H interstitial in amorphous Ga-Zn-O (Ga:Zn = 1:5); HSE06 (relaxed in HSE06) + transition-state theory with r2SCAN prefactors (remark: a learned potential made the glass; the activation energy is too high, to judge by measurements); standard deviation over samples of the activation energy of the defect's diffusivity (charge +1, 100 to 400 °C) 0.22 eV
bare hexagonal La2O3(0001), O atom (in C5H7O2; bonded to C, and to 3 La of the surface) of reacted acetylacetone (enol) (split into C5H7O2 (on La) and H (on O)), coverage 0.83 per nm²; r2SCAN+rVV10 (remark: other products may be lower); bond length O-C 1.27 Å; shortest bond length O-La (to the surface) 2.59 Å; longest bond length O-La (to the surface) 2.99 Å; height above the adsorbate-free surface's top heavy atom 1.2 Å
ordered Hf0.5Zr0.5O2 (Pc, #7), tungsten–hydrogen defect pair (W_{Hf}–H_{i}), polar orthorhombic phase, Hf and Zr in alternate (001) planes, charge +1, spin 1, about C1 symmetry, nucleus: O with 1 H at 0.97 Å, 1 W at 2.13 Å, 1 Hf at 2.27 Å and 1 Zr at 2.36 Å, 2.13 Å from the atom with the most spin; HSE; principal ¹⁷O hyperfine value (smallest in size) 1.04 MHz; principal ¹⁷O hyperfine value (middle in size) 2.28 MHz; principal ¹⁷O hyperfine value (largest in size) 5.38 MHz; core-polarization part of the isotropic ¹⁷O hyperfine coupling 0.27 MHz
sapphire (Al2O3), substitutional niobium on the aluminum site (NbAl), charge 0, spin 1, about C3 symmetry, nucleus: Nb with 6 O at 2.04 to 2.13 Å, part of the defect and with the most spin; DD-PBE0 on HSE06 geometries (remark: not checked against measurements); quadrupole coupling eQVzz/h of ⁹³Nb -125 MHz
vapor-phase conversion of In(C2H5)(CH3)2 and Zn(C2H5)2 into In(C2H5)2(CH3) and Zn(C2H5)(CH3) by exchange of ligands; ωB97X-D3(BJ); reaction entropy at 298 K and 1 bar -8.1 J/(mol K); zero-point contribution to the reaction enthalpy -0.3 kJ/mol
HCOO adsorbed on Ru(0001) precovered with 3.1 Me-amd per nm², 1.59 nm² cell, Me-amd: N,N'-dimethylacetamidinate; rev-vdW-DF2 (remark: this method missed its lab check on clean surfaces); formation energy (against H2O(g), CH4(g) and H2(g)) 0.97 eV
diamond cubic Si (Fd-3m), Ga on Si's site next to interstitial Mn, net spin 5 μB at charge +1 and 4 μB at charge 0; HSE; mass-weighted displacement ΔQ between the charge states (+1/0) 1.07 amu^½ Å; largest displacement of an atom between the charge states (+1/0) 0.07 Å
zinc-blende CdTe (F-43m), As on Te's site, net spin 1 μB at charge 0 and 0 μB at charge -1; DD-r2SCAN (remark: one charge is never the lowest (negative U); from an extrapolated curve; such values missed their lab check); relaxation energy (charge 0, from the geometry of charge -1) 0.12 eV; Huang Rhys factor (charge 0, from the geometry of charge -1) 14
otherwise uncovered germanium (001) surface with 2×1 periodicity, reaction F* + H* → HF(g) (recombinative desorption) at the two atoms of one dimer (Ge-F and Ge-H), 2.56 nm² surface cell; r2SCAN+rVV10; zero-point correction to the activation barrier -0.08 eV; zero-point correction to the reaction energy (to the separated products) -0.01 eV
(11-20) surface of α-AlF3, ligand transfer F* + SiHCl(CH3)2 → Cl* + SiHF(CH3)2, which hands Cl to a top Al atom (originally bonded to 5 F), 1.39 nm² surface cell; ωB97M-V//r2SCAN+rVV10 (remark: not checked against measurements); adsorption energy before reaction (negative if bound) -1.03 eV; reaction energy (from the separated reactants to the adsorbed products, before desorption) -0.75 eV
clean (001) face of HfO2 in the monoclinic phase, Cl atom (bonded to Ti, and to 2 Hf of the surface) of intact adsorbed TiCl4, surface coverage 0.95 nm⁻²; r2SCAN+rVV10 (remark: the surface is metastable, as it has a lower form; at best metastable, as a reacted form is lower); bond length Cl-Ti 2.51 Å; shortest bond length Cl-Hf (to the surface) 2.71 Å; longest bond length Cl-Hf (to the surface) 2.78 Å; height above the adsorbate-free surface's top heavy atom 1.1 Å
Sr,Ta-codoped polar orthorhombic HfO2 (Pca2₁) with 3.12% Sr and 6.25% Ta on the cation sites, zero stress, single Hf29Ta2SrO64 SQS, lowest-energy unconstrained switching path found, 32 f.u. reversed; GGA-PBEsol (remark: not checked against measurements); switching barrier 57.3 meV per formula unit
perovskite CaTiO3 with 2 Nd for Ca and 2 Al for Ti in 8 formula units, one quasi-random cell, stress-free, space group Pm, pseudocubic axes a ≤ b ≤ c; PBEsol on r2SCAN+rVV10 geometries (remark: not checked against measurements); mean Born effective charge of Ti along a 6.77 e; mean Born effective charge of Ti along b 6.23 e; mean Born effective charge of Ti along c 6.30 e; mean Born effective charge of Al along a 2.98 e; mean Born effective charge of Al along b 3.75 e; mean Born effective charge of Al along c 3.95 e
wet chemical oxidation of the Ge-Si bond in SiGe (cluster model Ge(OH)3-SiH3) by HO2⁻ in water, extra explicit H2O: 3, etchant: 1 mol/L, reaction type: multistep oxidation; ωB97M-V/C-PCM//B3LYP-D4 (remark: this method missed its lab check); Gibbs energy of the third transition state relative to the separated reactants (Ge-O forms and O-O breaks, 25 °C) -10.5 kJ/mol
polar orthorhombic (Pca21) Hf0.5Zr0.5O2 with N on 3.12% of the anion sites and compensating vacancies on 1.56% of the O sites, ε_biax = -2%, (111) film, one Hf16Zr16O61N2 SQS, monodomain, axes: 1 long, 3 along P (P = 0 in fluorite); r2SCAN+rVV10 (remark: not checked against measurements); piezoelectric constant d33,f of a clamped film (along its normal) -2.61 pm/V
(101) face of alpha-cristobalite SiO2 carrying 4.9 hydroxyls per square nanometre as single silanols, C atom (in C6H17HfN2Se; bonded to 3 H and N; one of 2 alike) of the adsorbed product of the step O-Hf(NEtMe)3* + H2Se → O-Hf(NEtMe)2(SeH)* + HNEtMe (earlier: Hf(NEtMe)4 binds at O-H and loses NEtMe as HNEtMe), surface coverage 0.61 nm⁻²; HSE06 ΔSCF on r2SCAN+rVV10 geometries (remark: not checked against measurements; the product may have lower forms); core-level C 1s binding-energy shift (relative to C bonded to 3 H and N in gaseous Hf(NEtMe)4, a mean over 4 such atoms) -0.20 eV
Si2N2O (Cmc2_1, #36), boron–nitrogen defect pair (BSi–NO), most stable geometry for each charge state; DD-r2SCAN (remark: the supercell may bias an open shell's anisotropy; not checked against measurements); slope of the formation energy with tensile biaxial strain in the (001) plane (charge 0) 68 meV/%; slope of the formation energy with tensile strain under uniaxial stress along [100] (charge 0) 20 meV/%
2H-MoS2 (P63/mmc), C on S's site next to F on S's site, 2H polytype, at the measured lattice, charge 0, C3v symmetry, local vibrational mode: the highest of 2; r²SCAN; harmonic wavenumber 643 cm-1; harmonic wavenumber (¹³C in place of ¹²C at the defect's C) 622 cm-1
antipolar Pbca-Hf0.5Zr0.5O2 with 12.5% of the host cations replaced by aluminum and 3.12% of the oxygen sites left vacant to compensate, epitaxial constraint: polar phase (111), biaxial strain +2%, orientation of lowest energy for this phase, 1 SQS, Hf14Zr14Al4O62; r2SCAN+rVV10; mean Bader charge of Al 2.59 e; mean Bader charge of Hf 2.72 e; mean Bader charge of Zr 2.69 e; mean Bader charge of O -1.39 e
a single Pt adatom at an A step (with a square microfacet) of Ir(111); r2SCAN+rVV10; energy at the step's foot relative to the terrace -1.314 eV
CdSe (F-43m), cleavage on the (111) plane; r²SCAN (remark: this method missed its lab check; may depend on the slab's thickness; leaves out plastic flow and lattice trapping); Griffith mode-I fracture toughness (lowest over the crack front's directions) 0.217 MPa m^0.5; Griffith mode-I fracture toughness (highest over the crack front's directions) 0.222 MPa m^0.5
amorphous indium gallium zinc oxide with an atomic ratio of In:Ga:Zn = 3:1:1, O atom (bonded to 4 In at 2.12 to 2.25 Å), defect-free, melt-quenched sample 8; LAK on r2SCAN geometries (remark: such values missed their lab check; a learned potential made the glass; the sign means little, as η is near 1); quadrupole coupling C_Q of ¹⁷O -3.10 MHz
amorphous indium gallium zinc oxide with an atomic ratio of In:Ga:Zn = 3:2:1, Ga atom (bonded to 4 O; 2.86 Å from the defect) at interstitial H (charge -1; as H on metal; nearest metals Ga at 1.7 Å, Ga at 1.9 Å, Ga at 2.8 Å, Ga at 2.9 Å and In at 3.3 Å); r²SCAN (remark: such values missed their lab check; a learned potential made the glass; usually not the lowest form at this charge; the sign means little, as η is near 1); quadrupole coupling C_Q of ⁷¹Ga -7.4 MHz; field-gradient asymmetry η 0.90
amorphous indium gallium oxide with an atomic In:Ga ratio of 1:1, O atom (neighbours In at 2.04 Å (which has 6 O), In at 2.08 Å (7 O), In at 2.10 Å (3 O); 2.97 Å from the defect) at an O vacancy with one H 2.5 Å away (charge -1; as H on metal; the missing O was bonded to 3 In; the metals nearest to the vacant site are In at 1.6 Å, In at 1.9 Å, In at 2.2 Å, Ga at 3.2 Å and In at 3.5 Å); LAK on r2SCAN geometries (remark: such values missed their lab check; a learned potential made the glass; metals trap two of the electrons, and in HSE06 such forms are almost never as stable as charge +1); quadrupole coupling C_Q of ¹⁷O 3.80 MHz; field-gradient asymmetry η 0.36
aqueous cleavage of the Si-Si bond of SiH(NH2)2-SiH3 (a cluster model of silicon-rich nitride) by water, microsolvated by 3 additional waters, in pure water, associative channel; ωB97M-V/SMD//B3LYP-D4 (remark: this method missed its lab check); gas-phase electronic part of the Gibbs energy barrier at 25 °C 45.0 kJ/mol; continuum solvation part of the Gibbs energy barrier at 25 °C -11.4 kJ/mol; zero-point part of the Gibbs energy barrier at 25 °C -3.2 kJ/mol; thermal enthalpy part of the Gibbs energy barrier at 25 °C -1.7 kJ/mol; entropic (-TΔS) part of the Gibbs energy barrier at 25 °C 45.9 kJ/mol
HCl attack on Ge(OH)3-Cl with Ge–Cl cleavage in water, associative reaction path, 1 M etchant as a preformed complex, 3 added explicit waters; LC-ωPBE-D3(BJ)/SMD//B3LYP-D4 (remark: this method missed its lab check); Gibbs energy barrier at 25 °C (largest rise from the reactants or any minimum reached first) 30.2 kJ/mol; log10 of the Eyring rate per bond in s⁻¹ (25 °C, 1 mol/L of preassociated etchant) 7.5
HCOOH* dissociation to HCO* + OH* on Mo(321) with 1.8 acac/nm² preadsorbed, 1.67 nm² cell, acac: acetylacetonate; RPBE//rev-vdW-DF2 (remark: not checked against measurements; the layer has a lower arrangement that the search missed); reaction energy (each species adsorbed separately) -1.53 eV
monoclinic ZrO2 (P21/c), Sc on Zr's site next to Ti on Zr's site, charge -1; r²SCAN (remark: such values missed their lab check); initial-state O 1s binding-energy shift from the perfect crystal (one atom 0.6 Å from the defect's centre) 0.10 eV; initial-state O 1s binding-energy shift from the perfect crystal (one atom 2.3 Å from the defect's centre) 0.01 eV; initial-state O 1s binding-energy shift from the perfect crystal (one atom 2.4 Å from the defect's centre) -0.36 eV; initial-state O 1s binding-energy shift from the perfect crystal (one atom 2.5 Å from the defect's centre) 0.04 eV; initial-state O 1s binding-energy shift from the perfect crystal (one atom 2.8 Å from the defect's centre) -0.42 eV; initial-state O 1s binding-energy shift from the perfect crystal (mean over 2 atoms 2.9 Å from the defect's centre) -0.30 eV
bixbyite In2O3, aluminum–gallium defect pair (AlIn–GaIn), charge +1, spin 1/2, on the In site with 6 O at a mean 2.18 Å and the In site with 6 O at a mean 2.19 Å, about C1 symmetry, nucleus: In with 6 O at 2.12 to 2.22 Å, 2.22 Å from the atom with the most spin; DD-PBE0 on HSE06 geometries; quadrupole coupling eQVzz/h of ¹¹⁵In -114 MHz; net spin on the atom (in its Voronoi cell) -0.007 electrons
amorphous indium zinc oxide with an atomic In:Zn ratio of 1:5, O atom (of a hydroxyl; neighbours Zn at 1.97 Å (which has 4 O), Zn at 2.13 Å (4 O), In at 2.30 Å (5 O); H at 1.006 Å; 1.01 Å from the defect) at interstitial H (charge -1; as a hydroxyl; nearest metals Zn at 2.3 Å, Zn at 2.3 Å, Zn at 2.5 Å, Zn at 2.5 Å and In at 2.6 Å); r2SCAN ΔSCF (remark: a learned potential made the glass; it may ionize in a larger cell; metals trap two of the electrons, and in HSE06 such forms are almost never as stable as charge +1; without the cell's charged background, about 0.2 eV higher per unit of positive charge); core-level O 1s binding-energy shift (relative to its element's mean in the defect-free film) 1.41 eV
InGaZnO4 (P2/m, #10), zinc–vacancy defect pair (ZnGa–VGa), cation-ordered cell, M = 0 μB at charge -2, M = 1 μB at charge -3, metastable structure in charge state -2; DD-r2SCAN (remark: one charge is never the lowest (negative U); may be a broken-symmetry spin state; the pair isn't bound at some charges; such values missed their lab check); vertical emission energy if radiative (electron capture at charge -2) 0.51 eV; vertical photoionization energy (electron release from charge -3) 2.92 eV; vertical emission energy if radiative (hole capture at charge -3) 1.16 eV; vertical photoionization energy (hole release from charge -2) 3.57 eV
CuBe (Pm-3m, #221), [110] tensile deformation with full transverse and shear relaxation; r²SCAN (remark: past the first instability in r2SCAN); transverse strain (along [001], at 22.5% tensile strain) -7.6 %; transverse strain (along [001], at 25% tensile strain) -8.2 %